Calculated properties

## Al substituting for Co at the coincidence interface between O-terminated α-quartz SiO2(0001) and B20 CoSi(001), on the most open Co position, 1 solute per 1.54 nm², 8:7 surface-cell ratio, 0° in-plane rotation, SiO2 under 2.9% and 1.8% strain
r2SCAN results
remark: not checked against measurements; an idealized interface, with no sites tried inside the SiO2; the partner has distorted; the host has moments that may be an artifact; the interface was relaxed in a higher electronic state
segregation energy from a substitutional site in bulk CoSi (negative if bound): -2.37 eV

## Si3H8* decomposition to SiH3SiH2* + SiH3* on an Si-terminated MnP-type RhSi(011) slab with axes labelled so that b < a < c
harmonic transition-state theory on r2SCAN+rVV10//rev-vdW-DF2 results
remark: the same calculation in rev-vdW-DF2 missed its lab check on barriers; an adsorbate has partly split; it probably has a faster way to split; only an estimate, as no saddle converged
log10 of the backward rate constant in s⁻¹ (300 °C, per site at unit coverages): -9.6

## IGZO [P2/m, No. 10], Li substitutional on Zn next to a vacancy on the O sublattice (Li_Zn–V_O), cation-ordered cell, O site with 3 In + 1 Zn neighbours and average bond length 2.12 Å, M = 1 μB at charge 0, M = 0 μB at charge -1
r2SCAN results
remark: one charge is never the lowest (negative U); one charge would lose its carrier to a band
mass-weighted displacement ΔQ between the charge states (0/-1): 3.53 amu^½ Å
largest displacement of an atom between the charge states (0/-1): 0.18 Å

## gas-phase ion-pair formation e⁻ + SiMe2(tBu) → SiMe2⁻ + tBu⁺ + e⁻
B2GP-PLYP-D3(BJ)//ωB97X-D3(BJ) results
remark: not checked against measurements
thermochemical threshold energy at 0 K: 8.61 eV